crystal, symmetry, functional, v_t (polycrystal) [km/s], Θ_D (elastic) [K]
hexagonal Ga2 Gd1 La1 Ni4, P-6m2, DFT (PBEsol), 2.150, 279.3